Computed values

Within DFT-PBEsol, Ni1 P1 Re1 in P-62m is found to have a density of states N(E) averaged over approximately EF ± 0.2 eV of 0.545 states/eV per atom.

Within rev-vdW-DF2, Nb1 Re1 S4 in P-6m2 (at a pressure of 1 GPa) is found to have a density of states N(E) averaged over approximately EF ± 0.2 eV of 0.760 states/eV per atom.